DFT results

Q: What does r2SCAN give for Ti8Zn (space group I4/mmm)?
A: The magnetic moment is 0.00 μB/atom.

Q: What does r2SCAN+U give for NaMn2H2Si3BO11 (space group P-1)?
A: The magnetic moment is 0.50 μB/atom.

Task: estimate the r2SCAN result for TaVGa (space group Imma).
Answer: magnetic moment 0.00 μB/atom

Q: What does r2SCAN give for CuSeO4 (space group C2/c)?
A: The magnetic moment is 0.17 μB/atom.

Q: What does r2SCAN give for K4Cu3Cl10 (space group I4/mmm)?
A: The magnetic moment is 0.05 μB/atom.

Q: What does r2SCAN give for KRe7O17(PO4)2 (space group Cm)?
A: The magnetic moment is 0.00 μB/atom.

Q: What does r2SCAN give for Na3EuF7 (space group Cm)?
A: The magnetic moment is 0.45 μB/atom.

Task: estimate the r2SCAN result for α-Th2Fe7 (space group P63/mmc).
Answer: magnetic moment 1.71 μB/atom
In experiments on it, the saturation moment per atom is 1.07 μB (Ce2Ni7 type, 0 K).

Q: What does r2SCAN give for Sr2MgPtO6 (space group Fm-3m)?
A: The magnetic moment is 0.00 μB/atom.

Task: estimate the r2SCAN result for Ba2ThRuO6 (space group C2/m).
Answer: magnetic moment 0.00 μB/atom

Task: estimate the r2SCAN result for Cr5Te2Se6 (space group C2/m).
Answer: magnetic moment 1.08 μB/atom

Task: estimate the r2SCAN result for Co2Ni3Pt2 (space group C2/m).
Answer: magnetic moment 1.00 μB/atom

Q: What does r2SCAN give for LaFeRhP2 (space group I-4m2)?
A: The magnetic moment is 0.00 μB/atom.

Task: estimate the r2SCAN result for MgCo2Si (space group P4/mmm).
Answer: magnetic moment 0.00 μB/atom

Q: What does r2SCAN give for Ag2Be2F7 (space group C2/m)?
A: The magnetic moment is 0.00 μB/atom.

Q: What does r2SCAN give for CoNi4Zn (space group P4/mmm)?
A: The magnetic moment is 0.00 μB/atom.